Crystal  Space group  System  Method  Remark  Result
gaseous SiCl(OSiH3)⁺  -  doublet, cation of: chloro(siloxo)silicon  ωB97X-D3(BJ)  -  Hirshfeld charge on the central Si atom 0.77 e; Hirshfeld charge on the Cl atom 0.12 e; Hirshfeld charge on the siloxo ligand 0.12 e; Hirshfeld spin population on the central Si atom 0.71; Hirshfeld spin population on the Cl atom 0.18; Hirshfeld spin population on the siloxo ligand 0.12
ZrO₂ (Pca2₁)  -  +2% biaxial strain relative to the polar phase's (111) plane, lowest-energy orientation for this phase  GGA-PBEsol  not checked against measurements  shortest edge of the pseudocubic cell 5.090 Å; middle edge of the pseudocubic cell 5.101 Å; longest edge of the pseudocubic cell 5.305 Å
AlClI adsorbed on Al/Co-terminated CoAl(110)  -  -  r2SCAN+rVV10//rev-vdW-DF2  the same calculation in rev-vdW-DF2 missed its lab check; a bond is so stretched that an adsorbate may be little more than its pieces; some starts fell apart, so it may be short-lived; the slab's lower magnetic state isn't used  formation energy (against Al(s), HCl(g), HI(g) and H2(g)) -4.99 eV
As migration along the Σ9 (221)[11̄0] symmetrical tilt grain boundary in fcc Cu  -  -  GGA-PBEsol  the same calculation in r2SCAN missed its lab check  activation energy including any defect formation (along [1-10]) 0.99 eV; activation energy including any defect formation (along [11-4]) 1.10 eV; activation energy in the easiest direction minus the bulk's -0.78 eV; activation energy in the easiest direction minus the bulk's, plus the segregation energy -1.19 eV
tetragonal CuAl₂  I4/mcm  Fe replacing Cu (Fe_Cu)  r²SCAN  it's magnetic in only some functionals  relaxation volume (192-site supercell) -1.7 Å³; distance from the defect atom to the nearest Cu atom 2.42 Å; Bader charge of the Fe defect atom -3.09 e; local magnetic moment of the Fe defect atom along the cell's 1.44 μB
indium-doped ZrO₂, monoclinic P21/c polymorph, 6.25% cation-site substitution, 1.56% of O sites vacant as compensation  -  in-plane lattice fixed to the polar phase's (001) plane at +2% biaxial strain, most stable orientation of this phase, one Zr₃₀In₂O₆₃ special quasirandom structure  HSE06 on r2SCAN+rVV10 geometries  not checked against measurements  theoretical band gap (counting any defect levels) 4.89 eV
gaseous ZrOF2  -  name: difluorooxozirconium  ωB97M-V without VV10//ωB97X-D3(BJ)  -  dipole moment 3.67 D
monoclinic (P21/c) HfO2 with Nb on 3.12% of the cation sites and N on 1.56% of the anion sites  -  stress-free, one quasi-random Hf31NbO63N cell  LDA  not checked against measurements  energy relative to the polar Pca21 phase -54.0 meV per formula unit